Calculated properties

Calculations on an O–O defect pair (O_{i}–O_{C}) in 4H-CSi (4H polytype, charge +2, Cs symmetry, local vibrational mode: the highest of 2, an asymmetric C-O-Si stretch) with r2SCAN yield a harmonic vibrational frequency of 1153 cm-1 and a harmonic frequency with ¹⁸O replacing ¹⁶O at both O sites of the defect of 1108 cm-1.
With r²SCAN+rVV10, we obtain for a gain peak (mostly the scissor of NH2 bonded to Si) in the infrared difference spectrum (after less before, reacting groups only, field normal to the surface, 20 cm-1 line width) of the step N-MoF5* + N2H4 → N-MoF4(NHNH2)* + HF (earlier: MoF6 binds at N-H and loses F as HF; one surface proton had also moved) on (0001) face of beta-Si3N4 carrying 6.0 NH2 sites and 6.0 NH sites per nm² (1.5 nm² per periodic cell) (remark: such values missed their lab check in r2SCAN+rVV10; the product may have lower forms) a harmonic frequency of 1595 cm-1.
With PBEsol, we obtain for the band of the Ge-Si stretch of SiH3 bonded to Ge (mixed with the motion of the slab's own bonds; one mode per cell) at the reacting site after the step SiH4(g) → SiH3* + H* (at neighbouring atoms of two dimers in one row (bare Ge and bare Ge)) on bare Si(001)-2×1 (2.4 nm² per periodic cell) (remark: the product may have lower forms) a harmonic frequency of 343 cm-1.
Calculations on B on Si's site next to C on O's site in alpha-quartz SiO2 [P3221] (charge 0, C1 symmetry, local vibrational mode: the 3rd highest of 3, in a phonon gap) with HSE06 at r²SCAN's lattice (remark: its lab check passed, but had no case like this; may lie within the host's longitudinal optical band) yield a harmonic vibrational frequency of 902 cm-1.
Calculations on the band of the O-H stretch of OH bonded to Hf (one mode per cell) on amorphous HfO2 with 6.7 OH/nm² (1.2 nm² per periodic cell) with rev-vdW-DF2 (remark: such values missed their lab check in r2SCAN+rVV10; one small patch, and a learned potential made the glass) yield a harmonic frequency of 3721 cm-1.
Calculations on the band of the Si-H stretch of SiH3 bonded to Ge (one mode per cell) at the reacting site before the step SiH3* → SiH* + H2(g) (at two bonded surface atoms (Ge-SiH3 and Ge-H)) on otherwise hydrogen-covered germanium (110) face (1.4 nm² per periodic cell) with rev-vdW-DF2 yield a harmonic frequency of 2173 cm-1.
With r²SCAN+rVV10, we obtain for the band of the antisymmetric deformation of CH3 bonded to N (mixed with the antisymmetric deformation of CH3 bonded to C; scissor of CH2 bonded to C and N; 7 modes per cell) at the reacting site after the step N-H* + Hf(NEtMe)4 → N-Hf(NEtMe)3* + HNEtMe on AlN(10-10), with one NH2 on each top Al and one H on each top N (0.9 nm² cell) (remark: noisy force constants; the product may have lower forms) an intensity-weighted average harmonic wavenumber of 1481 cm-1 and a harmonic wavenumber after deuteration (H → D) of 1069 cm-1.
Calculations on gaseous AsCl3⁺ (doublet, cation of: arsenic trichloride) with ωB97X-D3(BJ) yield a harmonic wavenumber of normal mode 1 of 6 in order of increasing frequency of 153 cm-1, a harmonic wavenumber of normal mode 2 of 6 in order of increasing frequency of 154 cm-1, a harmonic wavenumber of normal mode 3 of 6 in order of increasing frequency of 186 cm-1, a harmonic wavenumber of normal mode 4 of 6 in order of increasing frequency of 449 cm-1, a harmonic wavenumber of normal mode 5 of 6 in order of increasing frequency of 500 cm-1 and a harmonic wavenumber of normal mode 6 of 6 in order of increasing frequency of 500 cm-1.
With PBEsol at r²SCAN's lattice, we obtain for an O–H defect pair (O_{i}–H_{i}) in corundum (Al2O3) (charge +1, C1 symmetry, local vibrational mode: the 2nd highest of 4, a bend or wag of H across its bond to O) a harmonic vibrational frequency (80-site supercell, single k-point) of 1582 cm-1.
With ωB97X-D3(BJ), we obtain for gaseous TiOF (name: fluorooxotitanium) a harmonic wavenumber of normal mode 1 of 3 in order of increasing frequency of 170 cm-1, a harmonic wavenumber of normal mode 2 of 3 in order of increasing frequency of 631 cm-1 and a harmonic wavenumber of normal mode 3 of 3 in order of increasing frequency of 1060 cm-1.
Calculations on the band of the C-H stretch of CH bonded to two C and Ru (the higher in wavenumber of 2 such; 3 modes per cell) at the reacting site after the step aniline → NHPh* + H* (aniline dissociates at a bond to H) on bare Ru(0001) (1.0 nm² cell) with rev-vdW-DF2 (remark: such values missed their lab check in r2SCAN+rVV10; the product may have lower forms) yield an intensity-weighted average harmonic wavenumber of 3051 cm-1.
Calculations on N on O's site next to a vacancy of O in wurtzite ZnO [P63mc] (charge -1, Cs symmetry, local vibrational mode: the 3rd highest of 3, mainly a stretch of Zn-N) with HSE06 at r²SCAN's lattice (remark: its lab check passed, but had no case like this; may lie within the host's longitudinal optical band) yield a harmonic vibrational frequency of 616 cm-1.
Calculations on an O-on-N substitution (ON) in wurtzite GaN (charge +1, C3v symmetry, local vibrational mode: the 2nd highest of 2, in a phonon gap) with r2SCAN (remark: its lab check passed, but had no case like this) yield a harmonic vibrational frequency of 428 cm-1 and a harmonic vibrational frequency with ¹⁸O substituted for ¹⁶O at the defect O atom of 408 cm-1.
Calculations on a H–vacancy defect pair (H_{i}–V_{O}) in ordered Hf0.5Zr0.5O2 [Pc, monoclinic] (polar orthorhombic phase, Hf and Zr in alternate (001) planes, charge -3, at a 3-fold site of O, C1 symmetry, local vibrational mode: the highest of 3) with RPBE at r²SCAN's lattice yield a harmonic vibrational frequency (96-site supercell, single k-point) of 1590 cm-1.